Computed values

Compound	Symmetry	Method	Calculated bandgap [eV]
rhombohedral As9F	R3	r2SCAN+rVV10	1.76
orthorhombic FeCsSiO4	Imm2	DFT-HSE06	4.86
rhombohedral WMn6O12	R-3	DFT-HSE06	2.27
hexagonal Tc3Sr2BaO9	P6_3/mmc	DFT-HSE06	2.75
orthorhombic GaAgAu2	Pnma	DFT-r2SCAN	0.00
CuTaF8	P2/c	r2SCAN+rVV10	1.64
orthorhombic CdHg2SeS2	Cmc2_1	DFT-HSE06	0.83
tetragonal Be8BC2N	P4/mmm	DFT-HSE06	0.13
monoclinic lanthanum monofluoride	P2_1/c	DFT-r2SCAN	0.00
Cs2BaMn4P4	I4/mmm	DFT-HSE06	1.20
orthorhombic Ge5Si3O16	Cmmm	G0W0 with spin-orbit coupling	5.82
BPO4	F-43m	DFT-HSE06	7.74